Calculated properties

A neutral P vacancy (site 2 of 6) in In3AlNP3 (space group R3m) (48-atom cell, from the pure elements) was studied in BEEF-vdW (remark: doubtful: it includes the strain energy of another functional's geometry), where its defect formation energy equals 3.39 eV.